DFT results

formula & symmetry & system & functional & theoretical smallest direct gap [eV] & energy relative to the unstrained cell [meV/atom] & uniaxial stress, positive in tension [GPa] \\
\hline
Br₃CsPb & P4/mbm & -1% uniaxial strain along [100] & HSE06 & 2.506 & 0.196 & -0.130 \\